an optimally tuned hybrid (PBE-based, with a spin-orbit correction) predicts that monoclinic In3AlN4 (Cm) has a theoretical energy difference ΔE_g between the smallest direct and fundamental band gaps using the optimally tuned (OT) hybrid of 0.00 eV.
an optimally tuned hybrid (PBE-based, with a spin-orbit correction) predicts that monoclinic Zn2Sn2As3P (C2) has a theoretical energy difference ΔE_g between the smallest direct and fundamental band gaps using the optimally tuned (OT) hybrid of 0.00 eV.